DFT results

When an As atom occupying a Pb lattice site (5-fold site) in Cs3NaPb4 [P21/m, #11] (on 1 of 16 sublattice sites) is calculated with DFT-LDA, the calculated occupied-unoccupied gap is 0.000 eV.

When a Li atom occupying a Cu lattice site in CuSiO3 (copper(II) metasilicate) [Pmma, #51] (on 1 of 8 sublattice sites) is calculated with HSE06 hybrid DFT (remark: not the ground state), the calculated occupied-unoccupied gap is 0.253 eV, the total spin magnetic moment of the cell is 6 Bohr magnetons and the max. atomic spin moment m_s is 0.773 Bohr magnetons.

We ran HSE06 hybrid DFT on a Zn atom occupying a Li lattice site (6-fold site) in CoF6Li2Na [R3, #146] (on 1 of 8 sublattice sites) and found that its calculated occupied-unoccupied gap is 0.000 eV, its total spin magnetic moment of the cell is 15 Bohr magnetons and its max. atomic spin moment m_s is 3.303 Bohr magnetons.

When a N atom occupying an O lattice site in a sheet of Cl4MoOTl (on 1 of 4 sublattice sites) is calculated with r2SCAN meta-GGA, the calculated occupied-unoccupied gap is 0.484 eV.

We ran DFT (PBEsol) on neutral interstitial F in In2N6Sc3Y [P3m1, #156] (48-atom simulation cell) and found that its calculated occupied-unoccupied gap is 0.000 eV.

We ran DFT (PBEsol) on a Mg atom occupying a Pb lattice site in β-lead(IV) oxide [P42/mnm, #136] (doped with 12.5% magnesium) and found that its calculated occupied-unoccupied gap is 0.000 eV.

We ran HSE06 hybrid DFT on a neutral Se-on-Te antisite (site 1 of 3) in Hg6SSe2Te3 [P1, #1] (36-atom simulation cell) and found that its calculated occupied-unoccupied gap is 0.000 eV.

When a Cr atom occupying a Si lattice site in tetragonal silicon(IV) sulfide [I-42d, #122] (on 1 of 8 sublattice sites) is calculated with HSE06 hybrid DFT, the calculated occupied-unoccupied gap is 1.612 eV.

When a Cl atom occupying a Te lattice site (site 5 of 7) in Cd8SeTe7 [R3m, #160] (doped with 14.3% chlorine) is calculated with WC, the calculated occupied-unoccupied gap is 0.000 eV.

When an As atom occupying an O lattice site (site 1 of 2) in tetragonal lead tetroxide (on 1 of 16 sublattice sites) is calculated with DFT (PBEsol), the calculated occupied-unoccupied gap is 0.000 eV.

When a Hg atom occupying an In lattice site (site 3 of 4) in In4O12Sn3 [P1, #1] (on 1 of 8 sublattice sites) is calculated with DFT (PBEsol), the calculated occupied-unoccupied gap is 0.209 eV.

When As7In8Sb [R3, #146] is calculated with HISS, the calculated occupied-unoccupied gap is 0.030 eV.

We ran HSE12s on a Cr atom occupying a Zr lattice site in scheelite-type zirconium orthosilicate (on 1 of 8 sublattice sites) and found that its calculated occupied-unoccupied gap is 1.595 eV, its total spin magnetic moment of the cell is 2 Bohr magnetons and its max. atomic spin moment m_s is 2.114 Bohr magnetons.

We ran r²SCAN+D3(BJ) on an Au atom occupying a Hg lattice site in AgCuHgSe4Si [I-4, #82] (on 1 of 4 sublattice sites) and found that its calculated occupied-unoccupied gap is 0.000 eV.

When a neutral S-on-Te antisite (site 3 of 4) in Hg3S4Te4Zn5 [Pm, #6] (32-atom simulation cell) is calculated with r²SCAN+rVV10, the calculated occupied-unoccupied gap is 0.172 eV.

When a Cu atom occupying a Se lattice site (site 1 of 3) in HfSe3 (hafnium triselenide) [P21/m, #11] (on 1 of 24 sublattice sites) is calculated with rev-vdW-DF2, the calculated occupied-unoccupied gap is 0.000 eV.

We ran DFT (PBEsol) on a Si atom occupying a N lattice site (site 1 of 3) in AlN5Sc4 [R-3m, #166] (doped with 20% silicon) and found that its calculated occupied-unoccupied gap is 0.000 eV.

We ran HISS on a neutral vacancy on the Pb sublattice in F2O9Pb2Ti4 [C2/m, #12] (34-atom simulation cell) and found that its calculated occupied-unoccupied gap is 2.713 eV.

When a Sb atom occupying an As lattice site (site 2 of 3) in Al5As3InN3 [Cm, #8] (doped with 11.1% antimony) is calculated with HSE06 hybrid DFT, the calculated occupied-unoccupied gap is 0.078 eV.

When a neutral vacancy on the Sr sublattice in AsAuSr [P63/mmc, #194] (24-atom simulation cell) is calculated with MS-PBEl, the calculated occupied-unoccupied gap is 0.000 eV.

We ran DFT (PBEsol) on Hg2MgSTe2 [Cm, #8] and found that its calculated occupied-unoccupied gap is 0.056 eV.

We ran r2SCAN meta-GGA on a S atom occupying a P lattice site in As2In6PSb3 [P3m1, #156] (on 1 of 4 sublattice sites) and found that its calculated occupied-unoccupied gap is 0.000 eV.

We ran r²SCAN+rVV10 on a neutral S vacancy (site 10 of 10) in HfSn2Pt2S10 [P3m1] (45-atom cell) and found that its calculated occupied-unoccupied gap is 0.000 eV.

We ran DFT (PBEsol) on Cl substituting for Te (site 2 of 2) in Cd2Hg2SeTe3 [Amm2] (1 in 12) and found that its calculated occupied-unoccupied gap is 0.000 eV.

When a neutral vacancy on the Sb sublattice (site 1 of 2) in AsB7P4Sb2 [Cm, #8] (28-atom simulation cell) is calculated with MVS, the calculated occupied-unoccupied gap is 0.000 eV.

We ran rVV10 on a Cu atom occupying an In lattice site (site 2 of 2) in epsilon-indium(II) selenide [P-6m2, #187] (on 1 of 16 sublattice sites) and found that its calculated occupied-unoccupied gap is 0.000 eV.

When a neutral vacancy on the In sublattice (site 5 of 5) in AsGaIn5P5 [Pmm2, #25] (24-atom simulation cell) is calculated with DFT (PBEsol), the calculated occupied-unoccupied gap is 0.000 eV.

When Ge substituting for C (site 3 of 8) in 24R-SiC [R3m] (3.12% Ge) is calculated with DFT (PBEsol), the calculated occupied-unoccupied gap is 0.000 eV.

We ran r2SCAN meta-GGA on a Fe atom occupying a Si lattice site in La2SiO5 (lanthanum monosilicate) [P21/c, #14] (on 1 of 4 sublattice sites) and found that its calculated occupied-unoccupied gap is 1.231 eV.

When a neutral S-on-W antisite in a sheet of WMoS3Se (36-atom cell) is calculated with r²SCAN+SOC, the calculated occupied-unoccupied gap is 0.532 eV.

When O substituting for F (10-fold site) in K2ThF6 [P-62m] (5.56% O) is calculated with B1WC, the calculated occupied-unoccupied gap is 3.362 eV, the total spin magnetic moment of the cell is 1 Bohr magnetons and the max. atomic spin moment m_s is 0.734 Bohr magnetons.

When Te substituting for Sb (site 1 of 2) in Ga7As5Sb2 [Cm] (1 in 6) is calculated with HSE06 hybrid DFT, the calculated occupied-unoccupied gap is 0.000 eV.